Relaxed structures from a DFT study of Ni on Si's site near the interface of pseudomorphic Si0.75Ge0.25 on Si(001)

They can include metastable forms and reference structures, such as a clean host or a free molecule. Learned potentials proposed many of the starting structures, and made any amorphous part.

A periodic cell (Ge30NiSi209, charge -1, net moment 1 μB), relaxed in r2SCAN:
240
Lattice="12.174 0 0 0 12.174 0 0 0 32.9198" pbc="T T T"
Si 7.922 0.604 0.689
Si 11.572 1.857 0.692
Si 3.046 3.034 0.713
Si 6.69 4.293 0.693
Ge 10.353 5.48 0.717
Si 1.837 6.684 0.711
Si 5.479 7.927 0.71
Ge 9.13 9.138 0.715
Ge 0.638 10.309 0.691
Si 4.279 11.565 0.718
Ge 0.029 0.029 2.083
Si 3.675 1.219 2.081
Ge 7.329 2.452 2.084
Si 10.985 3.639 2.105
Si 2.423 4.854 2.066
Si 6.122 6.114 2.063
Si 9.767 7.317 2.123
Si 1.243 8.482 2.109
Si 4.873 9.741 2.092
Si 8.486 10.985 2.087
Ge 4.266 5.5 3.445
Si 7.932 6.717 3.445
Si 1.879 0.614 3.465
Si 5.489 1.806 3.458
Si 9.185 3.037 3.479
Si 0.62 4.278 3.462
Si 11.597 7.904 3.483
Si 3.054 9.136 3.466
Si 6.692 10.355 3.465
Ge 10.325 11.574 3.49
Si 6.116 0.015 4.831
Si 3.636 7.326 4.847
Si 7.328 8.525 4.803
Si 10.992 9.726 4.833
Si 2.48 10.976 4.82
Si 9.756 1.25 4.888
Ge 1.233 2.438 4.87
Ge 4.894 3.63 4.88
Ge 8.562 4.886 4.859
Si 0.028 6.084 4.859
Si 7.928 0.641 6.208
Si 1.844 6.693 6.228
Ge 5.509 7.892 6.208
Ge 9.171 9.087 6.223
Ge 0.633 10.392 6.228
Si 4.282 11.625 6.178
Si 11.566 1.831 6.278
Si 3.052 3.055 6.285
Si 6.738 4.255 6.262
Si 10.414 5.471 6.261
Si 3.676 1.219 7.608
Si 7.353 2.433 7.603
Si 10.999 3.656 7.647
Si 2.458 4.887 7.624
Si 6.118 6.058 7.623
Si 9.775 7.253 7.641
Si 1.22 8.518 7.573
Ge 4.917 9.813 7.579
Ge 8.574 10.994 7.623
Si 0.034 0.05 7.673
Si 5.522 1.821 8.929
Ge 3.021 9.204 8.947
Si 1.872 0.668 9.027
Si 9.167 3.026 8.994
Si 0.651 4.281 9.02
Si 4.296 5.455 8.979
Si 7.947 6.651 8.978
Ge 11.612 7.911 9.043
Si 6.739 10.371 8.995
Si 10.407 11.585 9.05
Si 4.936 3.605 10.305
Si 8.552 4.843 10.35
Ge 3.674 7.34 10.321
Ge 6.139 0.03 10.386
Si 9.776 1.232 10.396
Si 1.33 2.512 10.412
Si 0.115 6.074 10.444
Ge 7.342 8.516 10.357
Si 10.973 9.758 10.435
Si 2.397 11.001 10.385
Si 6.723 4.247 11.689
Si 5.499 7.887 11.726
Si 7.974 0.644 11.799
Ge 11.652 1.828 11.772
Si 3.177 3.133 11.783
Ge 10.371 5.513 11.756
Si 1.956 6.669 11.823
Si 9.138 9.15 11.79
Si 0.628 10.333 11.788
Ge 4.236 11.587 11.782
Si 5.748 5.943 12.993
Si 7.365 2.488 13.128
Si 3.248 5.125 13.12
Si 1.222 8.487 13.133
Si 3.654 1.276 13.155
Ge 11.128 3.719 13.221
Si 9.564 7.284 13.152
Ge 4.848 9.679 13.177
Si 8.518 10.966 13.158
Si 0.034 12.138 13.174
Si 1.854 0.587 14.526
Si 9.169 3.109 14.533
Si 7.64 6.612 14.463
Ge 11.482 7.896 14.5
Si 6.696 10.351 14.544
Si 10.352 11.553 14.515
Ge 5.491 1.907 14.555
Si 0.881 4.341 14.589
Si 3.002 9.028 14.584
Ni 3.003 5.053 15.261
Ge 9.703 1.222 15.903
Si 4.761 3.785 15.893
Si 8.428 4.885 15.887
Si 3.605 7.147 15.889
Si 7.231 8.479 15.875
Si 10.916 9.746 15.909
Si 2.426 10.916 15.889
Si 6.061 12.168 15.908
Ge 1.212 2.409 15.952
Ge 12.145 6.06 15.968
Si 5.4 7.876 17.242
Si 9.076 9.098 17.24
Si 7.855 0.591 17.29
Si 11.524 1.815 17.324
Si 3.067 3.028 17.334
Si 6.613 4.259 17.257
Si 10.244 5.465 17.286
Si 1.816 6.724 17.344
Si 0.583 10.345 17.262
Si 4.232 11.548 17.266
Si 7.254 2.436 18.626
Si 10.897 3.651 18.65
Si 6.056 6.087 18.634
Si 9.694 7.304 18.643
Si 4.834 9.714 18.619
Si 8.48 10.926 18.624
Si 3.633 1.182 18.668
Si 2.401 4.861 18.669
Si 1.176 8.544 18.673
Si 12.142 12.153 18.65
Si 1.795 0.589 20.013
Si 5.455 1.81 20.014
Si 9.079 3.029 20.004
Si 0.562 4.258 20.008
Si 4.237 5.475 20.009
Si 7.872 6.695 20.006
Si 11.521 7.915 20.01
Si 3.017 9.137 20.011
Si 6.656 10.328 19.992
Si 10.308 11.537 19.995
Si 9.705 1.199 21.355
Si 1.182 2.426 21.361
Si 4.845 3.645 21.366
Si 8.489 4.864 21.362
Si 12.14 6.086 21.367
Si 3.626 7.303 21.366
Si 7.271 8.517 21.37
Si 10.917 9.73 21.378
Si 2.41 10.95 21.382
Si 6.068 12.157 21.365
Si 7.891 0.593 22.729
Si 11.534 1.812 22.72
Si 3.014 3.039 22.72
Si 6.67 4.254 22.729
Si 10.317 5.472 22.725
Si 1.799 6.693 22.724
Si 5.449 7.91 22.731
Si 9.095 9.124 22.737
Si 0.579 10.338 22.732
Si 4.241 11.563 22.731
Si 3.632 1.218 24.086
Si 7.287 2.426 24.085
Si 10.934 3.644 24.082
Si 2.412 4.866 24.083
Si 6.066 6.083 24.089
Si 9.715 7.296 24.09
Si 1.194 8.515 24.091
Si 4.849 9.737 24.092
Si 8.5 10.951 24.099
Si 12.151 12.168 24.089
Si 1.808 0.607 25.446
Si 5.461 1.823 25.446
Si 9.113 3.035 25.448
Si 0.589 4.256 25.444
Si 4.24 5.474 25.445
Si 3.023 9.129 25.448
Si 7.894 6.688 25.451
Si 11.544 7.906 25.451
Si 6.675 10.344 25.456
Si 10.331 11.56 25.455
Si 6.071 -0.001 26.812
Si 9.728 1.216 26.815
Si 1.206 2.435 26.809
Si 4.858 3.65 26.806
Si 8.507 4.862 26.81
Si 12.159 6.082 26.81
Si 3.639 7.303 26.805
Si 7.294 8.517 26.811
Si 10.946 9.735 26.813
Si 2.422 10.958 26.808
Si 7.899 0.607 28.172
Si 11.558 1.827 28.173
Si 3.036 3.043 28.169
Si 6.682 4.255 28.171
Si 10.335 5.47 28.17
Si 1.817 6.695 28.167
Si 5.468 7.907 28.165
Si 9.121 9.129 28.172
Si 0.602 10.347 28.169
Si 4.248 11.565 28.173
Si 0.002 0.001 29.53
Si 3.648 1.222 29.535
Si 7.295 2.432 29.535
Si 10.953 3.652 29.539
Si 2.434 4.873 29.529
Si 6.076 6.084 29.529
Si 9.731 7.3 29.527
Si 1.219 8.524 29.53
Si 4.869 9.735 29.524
Si 8.518 10.959 29.533
Si 1.828 0.609 30.896
Si 5.473 1.828 30.904
Si 9.123 3.041 30.895
Si 0.615 4.264 30.892
Si 4.256 5.48 30.9
Si 7.902 6.697 30.885
Si 11.564 7.908 30.879
Si 3.054 9.124 30.89
Si 6.69 10.349 30.89
Si 10.351 11.573 30.887
Si 8.502 4.871 32.241
Si 0.025 6.099 32.247
Si 7.281 8.517 32.245
Si 10.959 9.737 32.222
Si 2.48 10.961 32.242
Si 6.091 -0.001 32.26
Si 9.748 1.22 32.26
Si 1.226 2.44 32.256
Si 4.864 3.657 32.267
Si 3.656 7.305 32.27

A periodic cell (Ge30NiSi209, charge +1, net moment 1 μB), relaxed in HSE06:
240
Lattice="12.174 0 0 0 12.174 0 0 0 32.9198" pbc="T T T"
Si 7.915 0.598 0.682
Si 11.564 1.854 0.687
Si 3.038 3.03 0.708
Si 6.68 4.287 0.686
Ge 10.344 5.473 0.711
Si 1.83 6.682 0.705
Si 5.469 7.925 0.703
Ge 9.121 9.133 0.709
Ge 0.631 10.305 0.685
Si 4.271 11.563 0.712
Ge 0.014 0.024 2.081
Si 3.661 1.213 2.076
Ge 7.311 2.443 2.078
Si 10.97 3.63 2.103
Si 2.406 4.847 2.057
Si 6.107 6.109 2.051
Si 9.752 7.309 2.117
Si 1.231 8.475 2.105
Si 4.857 9.737 2.084
Si 8.47 10.978 2.082
Ge 4.25 5.494 3.434
Si 7.913 6.709 3.433
Si 1.866 0.607 3.462
Si 5.471 1.793 3.457
Si 9.166 3.025 3.475
Si 0.603 4.272 3.456
Si 11.582 7.891 3.473
Si 3.04 9.133 3.462
Si 6.671 10.351 3.457
Ge 10.306 11.567 3.49
Si 6.092 0 4.835
Ge 8.535 4.876 4.849
Si 3.611 7.317 4.837
Si 7.298 8.515 4.786
Si 10.974 9.708 4.823
Si 2.467 10.971 4.819
Si 9.723 1.239 4.893
Ge 1.21 2.43 4.866
Ge 4.87 3.622 4.874
Si 0.006 6.074 4.853
Si 7.891 0.633 6.221
Si 10.386 5.46 6.249
Si 1.822 6.68 6.221
Ge 5.482 7.879 6.2
Ge 9.139 9.076 6.202
Ge 0.618 10.369 6.218
Si 4.263 11.614 6.191
Si 11.536 1.819 6.271
Si 3.03 3.044 6.282
Si 6.712 4.245 6.26
Si 12.172 0.025 7.649
Si 3.656 1.216 7.613
Si 7.311 2.431 7.615
Si 10.958 3.646 7.635
Si 2.428 4.874 7.617
Si 6.084 6.046 7.618
Si 9.729 7.242 7.617
Si 1.205 8.498 7.575
Ge 4.886 9.787 7.591
Ge 8.545 10.97 7.62
Si 1.839 0.622 8.989
Si 5.483 1.836 8.963
Si 9.13 3.02 8.996
Si 0.614 4.262 8.996
Si 4.263 5.438 8.977
Si 7.908 6.641 8.97
Ge 11.56 7.915 9.008
Ge 3.002 9.156 8.984
Si 6.708 10.351 9.004
Si 10.379 11.571 9.038
Si 1.251 2.45 10.349
Si 8.497 4.84 10.345
Ge 6.12 0.023 10.384
Si 9.735 1.213 10.379
Si 4.875 3.628 10.353
Si 0.028 6.065 10.385
Ge 3.654 7.275 10.378
Ge 7.319 8.491 10.375
Si 10.953 9.752 10.425
Si 2.374 10.984 10.383
Si 3.066 3.037 11.736
Si 6.683 4.245 11.73
Ge 10.322 5.507 11.742
Si 7.951 0.633 11.798
Ge 11.607 1.792 11.754
Si 1.83 6.668 11.787
Si 5.475 7.867 11.786
Si 9.125 9.157 11.79
Si 0.611 10.327 11.783
Ge 4.223 11.572 11.771
Si 7.341 2.478 13.129
Si 2.582 4.877 13.117
Si 5.981 6.01 13.126
Si 9.643 7.319 13.144
Si 1.229 8.494 13.134
Si 3.619 1.246 13.154
Ge 11.017 3.675 13.179
Ge 4.87 9.696 13.193
Si 8.523 10.975 13.161
Si 0.018 12.123 13.171
Si 1.848 0.538 14.523
Ge 5.457 1.939 14.528
Si 9.124 3.097 14.543
Si 0.757 4.273 14.53
Ni 4.255 5.513 14.524
Si 7.808 6.69 14.532
Ge 11.523 7.923 14.516
Si 10.353 11.555 14.522
Si 3.038 9 14.563
Si 6.711 10.392 14.554
Si 6.066 0.035 15.925
Ge 9.72 1.229 15.909
Ge 1.249 2.398 15.921
Si 4.817 3.837 15.937
Si 8.5 4.903 15.907
Ge 0.033 6.062 15.932
Si 7.289 8.542 15.905
Si 10.939 9.765 15.924
Si 2.447 10.885 15.905
Si 3.699 7.17 15.97
Si 7.874 0.612 17.302
Si 11.559 1.833 17.314
Si 3.066 3.075 17.317
Si 6.691 4.309 17.291
Si 10.323 5.469 17.292
Si 1.855 6.69 17.343
Si 5.494 7.92 17.298
Si 9.12 9.131 17.276
Si 0.606 10.348 17.274
Si 4.249 11.56 17.268
Si 0.002 -0.001 18.648
Si 3.666 1.216 18.646
Si 7.283 2.449 18.645
Si 9.739 7.31 18.642
Si 8.508 10.954 18.645
Si 10.943 3.657 18.66
Si 2.43 4.868 18.697
Si 6.097 6.11 18.676
Si 1.22 8.542 18.659
Si 4.862 9.752 18.652
Si 1.825 0.62 20.003
Si 5.476 1.831 20.017
Si 9.115 3.049 20.011
Si 0.59 4.264 20.031
Si 4.268 5.487 20.03
Si 7.927 6.708 20.026
Si 11.563 7.915 20.008
Si 3.044 9.143 20.017
Si 6.693 10.348 20.014
Si 10.342 11.564 20
Si 6.088 0.003 21.373
Si 9.731 1.216 21.364
Si 1.211 2.436 21.376
Si 4.869 3.655 21.382
Si 8.521 4.873 21.378
Si 12.167 6.097 21.38
Si 3.651 7.315 21.38
Si 7.304 8.53 21.381
Si 10.952 9.744 21.368
Si 2.436 10.971 21.372
Si 7.914 0.608 22.733
Si 11.556 1.826 22.73
Si 3.038 3.049 22.733
Si 6.696 4.263 22.738
Si 10.345 5.482 22.739
Si 1.823 6.704 22.735
Si 5.478 7.919 22.737
Si 9.131 9.137 22.737
Si 0.605 10.355 22.726
Si 4.261 11.573 22.733
Si 12.168 0.003 24.091
Si 3.649 1.224 24.093
Si 7.305 2.435 24.093
Si 10.955 3.653 24.093
Si 2.431 4.875 24.092
Si 6.085 6.09 24.094
Si 9.736 7.308 24.095
Si 1.214 8.531 24.091
Si 4.869 9.746 24.093
Si 8.522 10.961 24.098
Si 1.822 0.614 25.45
Si 4.258 5.481 25.45
Si 3.041 9.137 25.449
Si 5.477 1.828 25.45
Si 9.13 3.043 25.453
Si 0.607 4.264 25.452
Si 7.912 6.697 25.454
Si 11.563 7.918 25.452
Si 6.694 10.351 25.453
Si 10.347 11.569 25.457
Si 6.083 0.002 26.812
Si 9.739 1.221 26.817
Si 1.216 2.44 26.812
Si 4.868 3.654 26.808
Si 8.518 4.868 26.811
Si 12.171 6.09 26.811
Si 3.649 7.308 26.805
Si 7.304 8.523 26.811
Si 10.955 9.742 26.814
Si 2.433 10.963 26.809
Si 7.908 0.61 28.171
Si 11.567 1.831 28.174
Si 3.045 3.046 28.169
Si 6.691 4.259 28.171
Si 10.344 5.476 28.169
Si 1.826 6.7 28.167
Si 5.477 7.911 28.164
Si 9.129 9.133 28.172
Si 0.61 10.351 28.169
Si 4.257 11.569 28.171
Si 0.005 0.003 29.528
Si 3.652 1.222 29.533
Si 7.297 2.433 29.533
Si 10.956 3.655 29.538
Si 2.437 4.874 29.526
Si 6.077 6.085 29.526
Si 9.732 7.301 29.525
Si 1.221 8.525 29.528
Si 4.871 9.736 29.521
Si 8.52 10.96 29.532
Si 1.829 0.61 30.892
Si 5.474 1.827 30.901
Si 9.124 3.04 30.89
Si 0.617 4.265 30.889
Si 4.256 5.48 30.896
Si 7.901 6.696 30.881
Si 11.563 7.907 30.874
Si 3.054 9.124 30.886
Si 6.69 10.349 30.886
Si 10.351 11.574 30.883
Si 8.494 4.866 32.234
Si 0.02 6.097 32.242
Si 7.273 8.514 32.238
Si 10.953 9.734 32.215
Si 2.476 10.96 32.236
Si 9.743 1.218 32.256
Si 1.221 2.438 32.251
Si 4.856 3.654 32.261
Si 3.649 7.304 32.264
Si 6.086 12.17 32.255

A periodic cell (Ge30NiSi209), relaxed in HSE06:
240
Lattice="12.174 0 0 0 12.174 0 0 0 32.9198" pbc="T T T"
Si 7.914 0.597 0.682
Si 11.564 1.853 0.688
Si 3.038 3.028 0.709
Si 6.679 4.286 0.687
Ge 10.343 5.471 0.711
Si 1.829 6.679 0.706
Si 5.468 7.923 0.704
Ge 9.12 9.131 0.71
Ge 0.631 10.303 0.686
Si 4.27 11.561 0.712
Ge 0.015 0.022 2.08
Si 3.662 1.211 2.076
Ge 7.312 2.441 2.079
Si 10.971 3.629 2.102
Si 2.407 4.845 2.058
Si 6.106 6.107 2.053
Si 9.751 7.306 2.117
Si 1.231 8.473 2.105
Si 4.856 9.734 2.084
Si 8.47 10.976 2.082
Ge 4.25 5.491 3.437
Si 7.912 6.707 3.434
Si 1.868 0.603 3.46
Si 5.473 1.791 3.457
Si 9.168 3.024 3.474
Si 0.604 4.269 3.457
Si 11.582 7.887 3.472
Si 3.039 9.128 3.461
Si 6.671 10.347 3.456
Ge 10.307 11.564 3.488
Ge 8.536 4.873 4.85
Si 3.611 7.314 4.839
Si 7.298 8.513 4.787
Si 10.973 9.704 4.82
Si 2.466 10.966 4.817
Si 6.094 12.171 4.833
Si 9.726 1.237 4.889
Ge 1.212 2.425 4.864
Ge 4.871 3.618 4.876
Si 0.007 6.071 4.852
Si 7.897 0.629 6.216
Si 10.388 5.456 6.248
Si 1.822 6.677 6.222
Ge 5.484 7.877 6.202
Ge 9.139 9.075 6.201
Ge 0.615 10.364 6.215
Si 4.263 11.608 6.185
Si 11.54 1.812 6.268
Si 3.031 3.039 6.283
Si 6.714 4.24 6.261
Si 12.172 0.016 7.648
Si 3.655 1.206 7.609
Si 7.315 2.422 7.612
Si 10.963 3.638 7.628
Si 2.429 4.87 7.617
Si 6.087 6.041 7.619
Si 9.732 7.241 7.614
Si 1.204 8.497 7.574
Ge 4.888 9.787 7.59
Ge 8.549 10.971 7.62
Si 1.836 0.614 8.986
Si 5.485 1.82 8.954
Si 9.14 3.01 8.987
Si 0.612 4.258 8.994
Si 4.265 5.433 8.975
Si 7.915 6.638 8.965
Ge 11.56 7.911 9.008
Ge 3.002 9.157 8.98
Si 6.715 10.35 9
Si 10.382 11.566 9.046
Si 1.252 2.441 10.341
Si 4.88 3.61 10.335
Si 8.511 4.83 10.331
Ge 6.118 0.013 10.389
Si 9.736 1.21 10.388
Si 0.031 6.064 10.385
Ge 3.654 7.278 10.368
Ge 7.322 8.491 10.365
Si 10.957 9.746 10.434
Si 2.378 10.981 10.387
Si 3.064 3.03 11.715
Si 6.699 4.234 11.694
Ge 10.323 5.502 11.743
Si 7.946 0.633 11.806
Ge 11.61 1.793 11.759
Si 1.836 6.652 11.777
Si 5.487 7.856 11.765
Si 9.123 9.149 11.793
Si 0.62 10.315 11.793
Ge 4.224 11.562 11.787
Si 7.335 2.484 13.131
Si 2.669 4.885 13.089
Si 5.923 5.962 13.066
Si 1.237 8.473 13.14
Si 3.627 1.252 13.154
Ge 11.044 3.684 13.192
Si 9.617 7.305 13.152
Ge 4.865 9.668 13.197
Si 8.517 10.969 13.164
Si 0.024 12.119 13.175
Si 1.857 0.533 14.528
Ge 5.44 1.992 14.549
Si 9.129 3.105 14.538
Si 0.816 4.288 14.511
Ni 4.26 5.578 14.531
Si 7.75 6.667 14.511
Ge 11.515 7.911 14.513
Si 10.351 11.552 14.523
Si 3.048 8.946 14.588
Si 6.699 10.393 14.559
Si 6.053 0.055 15.915
Ge 9.717 1.232 15.906
Ge 1.262 2.406 15.919
Si 8.482 4.906 15.906
Ge 0.048 6.055 15.933
Si 7.265 8.528 15.902
Si 10.935 9.758 15.924
Si 2.454 10.863 15.901
Si 4.784 3.913 15.954
Si 3.694 7.123 16.053
Si 7.865 0.615 17.298
Si 11.562 1.841 17.306
Si 3.07 3.084 17.332
Si 6.676 4.31 17.3
Si 10.32 5.469 17.279
Si 5.482 7.936 17.331
Si 9.105 9.124 17.267
Si 0.603 10.349 17.274
Si 4.246 11.565 17.271
Si 1.831 6.708 17.388
Si -0.001 0.004 18.642
Si 3.658 1.22 18.65
Si 7.278 2.453 18.647
Si 9.736 7.31 18.64
Si 8.5 10.954 18.639
Si 10.935 3.66 18.657
Si 2.414 4.868 18.715
Si 6.1 6.115 18.689
Si 1.201 8.554 18.684
Si 4.864 9.768 18.669
Si 1.82 0.621 20.007
Si 5.472 1.83 20.021
Si 9.11 3.048 20.011
Si 0.576 4.264 20.04
Si 4.262 5.49 20.035
Si 7.928 6.711 20.033
Si 11.547 7.925 20.022
Si 3.038 9.153 20.026
Si 6.692 10.36 20.025
Si 10.336 11.567 19.994
Si 6.087 0.011 21.384
Si 9.728 1.216 21.364
Si 1.202 2.435 21.381
Si 4.865 3.657 21.384
Si 8.52 4.874 21.382
Si 12.158 6.1 21.386
Si 3.646 7.32 21.383
Si 7.302 8.534 21.385
Si 10.938 9.752 21.375
Si 2.429 10.976 21.381
Si 7.912 0.614 22.74
Si 11.551 1.824 22.734
Si 3.033 3.05 22.735
Si 6.693 4.265 22.739
Si 10.34 5.483 22.746
Si 1.817 6.706 22.737
Si 5.474 7.922 22.739
Si 9.123 9.143 22.746
Si 0.598 10.358 22.731
Si 4.257 11.578 22.738
Si 12.163 0.004 24.098
Si 3.646 1.227 24.096
Si 7.304 2.439 24.098
Si 10.952 3.653 24.097
Si 2.427 4.877 24.093
Si 6.082 6.093 24.096
Si 9.731 7.311 24.099
Si 1.208 8.532 24.093
Si 4.864 9.749 24.095
Si 8.516 10.966 24.106
Si 1.819 0.615 25.453
Si 5.474 1.83 25.453
Si 9.127 3.045 25.458
Si 0.604 4.265 25.454
Si 4.255 5.482 25.451
Si 7.907 6.699 25.457
Si 11.559 7.918 25.456
Si 3.037 9.138 25.45
Si 6.688 10.353 25.458
Si 10.343 11.57 25.463
Si 6.079 0.005 26.815
Si 9.736 1.223 26.822
Si 1.214 2.441 26.815
Si 4.866 3.656 26.81
Si 8.515 4.87 26.815
Si 12.168 6.09 26.814
Si 3.646 7.309 26.806
Si 7.3 8.525 26.814
Si 10.952 9.742 26.818
Si 2.43 10.963 26.811
Si 7.905 0.61 28.174
Si 11.565 1.832 28.177
Si 3.043 3.047 28.172
Si 6.689 4.259 28.173
Si 10.342 5.476 28.172
Si 1.824 6.7 28.169
Si 5.473 7.912 28.165
Si 9.126 9.133 28.175
Si 0.608 10.351 28.171
Si 4.254 11.569 28.174
Si 0.003 0.003 29.53
Si 3.649 1.223 29.535
Si 7.295 2.433 29.535
Si 10.954 3.655 29.54
Si 2.435 4.875 29.528
Si 6.075 6.085 29.528
Si 9.73 7.301 29.527
Si 1.219 8.525 29.529
Si 4.869 9.736 29.523
Si 8.517 10.96 29.534
Si 1.827 0.609 30.894
Si 5.472 1.827 30.902
Si 9.122 3.039 30.892
Si 0.615 4.265 30.89
Si 4.254 5.479 30.898
Si 7.899 6.695 30.882
Si 11.562 7.907 30.876
Si 3.053 9.124 30.888
Si 6.688 10.348 30.887
Si 10.35 11.573 30.885
Si 8.492 4.865 32.235
Si 0.019 6.096 32.243
Si 7.272 8.513 32.239
Si 10.952 9.733 32.217
Si 2.475 10.959 32.237
Si 9.742 1.217 32.257
Si 1.22 2.437 32.252
Si 4.855 3.653 32.263
Si 3.648 7.303 32.265
Si 6.085 12.169 32.256
